Bi2TeSe in P3m1, -4.5% uniaxial strain along [1-100], other dimensions held | GFN1-xTB (tight binding) | energy relative to the unstrained cell 22.22 meV/atom | uniaxial stress, positive in tension -5.973 GPa
hexagonal Hg2AsF in P-6m2 | PET-MAD-S 1.6 (machine-learned potential) | volume 23.4 Å³ per atom
Sr2ZrLaO6 in Fm-3m | revPBE (remark: doubtful: it includes the strain energy of another functional's geometry) | formation energy -2.75 eV per atom
zinc-blende AlSb, using the GaSb cell parameters | LDA | calculated band gap 1.12 eV; vs measured: unstrained AlSb (zincblende, F-43m): band gap 1.62 eV
zinc-blende CdS in F-43m | PW91 | bulk modulus 56 GPa; vs measured: CdS (P63mc): bulk modulus 59 GPa
cubic WSi2 in Fm-3m | PBE (remark: doubtful) | mean Fermi velocity 4.576 10⁵ m/s
ScLuTa2O8 in P2 | r²SCAN (remark: doubtful) | hole mass (harmonic mean over directions) 2.175 m_e
tetragonal ordered W0.75Mo0.25O3 in P4 | PBE (remark: doubtful) | hole mass (harmonic mean over directions) 1.758 m_e
orthorhombic SnZrHf2O8 in Amm2 | SevenNet-0 (machine-learned potential) (remark: without LO-TO splitting) | highest zone-center phonon 678 cm⁻¹
LiMg2Hg in Fm-3m | PET-OMAD-S (machine-learned potential) | volume 18.8 Å³ per atom
BiSBr, two-dimensional structure, strained +0.75% along both in-plane axes | PBEsol | energy relative to the unstrained cell 0.642 meV/atom | mean in-plane stress, positive in tension 0.465 N/m
wurtzite InSb in P63mc, uniaxially strained by +1.5% along [1-100], zero transverse strain | r²SCAN | energy relative to the unstrained cell 1.697 meV/atom | uniaxial stress, positive in tension 1.038 GPa